Simulation summary

We ran r2SCAN on r2SCAN+rVV10 geometries on a surface O atom (bonded to 2 Hf, and to Zr of the adsorbate; 0.7 Å below the adsorbate-free surface's top heavy atom) beside the adsorbed product of the step O-H* + O-Zr(NMe2)3* → (O)2Zr(NMe2)2* + HNMe2 (earlier: Zr(NMe2)4 binds at O-H and loses NMe2 as HNMe2) on monoclinic HfO2(-111) hydroxylated to 2.3 bridged and 2.3 terminal OH groups/nm² (areal coverage of 0.76 per square nanometer) (remark: the product may have lower forms) and found that its O Bader charge (ground state) is -1.29 e and its Bader charge on O in the core-hole state, including the charge of the hole is -0.79 e.